Calculated properties

amorphous Si3N4 surface with 4.3 NH2 nm⁻² and 4.3 NH nm⁻², MoO2Cl2 adsorbed on a full inhibitor layer of 1,2-ethanedithiol (bound by ethanedithiol + NH2* → C2H5S2* + NH3; 3.4 per nm²), less one molecule per cell,, at a gas pressure of 10 Pa, in a 1.16 nm² simulation cell by transition-state theory on r²SCAN+rVV10 (remark: not checked against measurements; one patch of a glass that a learned potential made; the reference layer relaxed to a lower form; the slab has a lower form; with estimated vibrations) => log10 of the equilibrium fractional coverage by the intact molecule, ignoring reactions (400 °C) -8.5
bare Ru(0001) slab, bis(ethylcyclopentadienyl)ruthenium adsorbed on a full inhibitor layer of 1-hexyne (bound by BuCCH → C6H9* + ½ H2; 6.3 per nm²), less one molecule per cell,, at a gas pressure of 10 Pa, in a 1.57 nm² simulation cell by transition-state theory on rev-vdW-DF2//r²SCAN+rVV10 (remark: not checked against measurements; with estimated vibrations) => log10 of the equilibrium fractional coverage by the intact molecule, ignoring reactions (250 °C) -9.9